ferroelectric o-phase (Pca21) Hf0.5Zr0.5O2 (111) layer between two grounded Ru (0001) contacts, 6 cation planes thick, ordered alloy, hcp Ru strained to fit the film, abrupt single-domain model, polarization counted from cubic fluorite, with Nb in place of the metal of the electrode's first plane at its top interface, polarized away from the top interface, at the interface that the polarization points toward
functional: r2SCAN+rVV10
remark: not checked against measurements
number of contacts per unit area between film Hf and electrode Ru atoms: 13.3 per nm²
shortest Hf(film)–Ru(electrode) distance: 2.93 Å
average Hf–Ru contact length (Hf in the film, Ru in the electrode): 3.24 Å